Simulation summary

We ran DFT-PBE on hafnium silicate (HfSiO4) (space group P21/c) and found that its density is 7.309 g/cm³, its mean distance to the nearest neighbour is 1.840 Å, its lattice constant a is 5.354 Å, its lattice constant b is 4.601 Å, its lattice constant c is 5.345 Å and its β of the conventional cell is 111.0 °. Experiment gives HfSiO4 (hafnon, zircon type, I41/amd) a density of 6.976 g/cm³ (from X-ray cell).